Simulation summary

vacancy-compensated Sc-doped Pca2₁ ZrO$_2$, Sc on 6.25% of cation sites and vacancies on 1.56% of O sites, epitaxially strained to the (001) plane of the polar phase at +3% biaxial strain, in its own lowest-energy orientation, single Zr$_{30}$Sc$_2$O$_{63}$ SQS by DFT-LDA (remark: not checked against measurements) → shortest cell edge in the pseudocubic setting 4.912 Å, second-longest pseudocubic lattice parameter 5.166 Å, largest pseudocubic lattice parameter 5.357 Å
low-density a-InGaZnO$_4$ (ρ = 5.24 g/cm³), Zn atom (bonded to 4 O; 3.70 Å from the defect) at interstitial H (charge -1; as a hydroxyl; nearest metals In at 2.6 Å, Zn at 2.6 Å, Ga at 3.0 Å, Ga at 3.0 Å and Ga at 3.1 Å) by r2SCAN meta-GGA (remark: such values missed their lab check; a learned potential made the glass; metals trap two of the electrons, and in HSE06 such forms are almost never as stable as charge +1) → ⁶⁷Zn NQCC (C_Q) 25.3 MHz, EFG asymmetry parameter η 0.30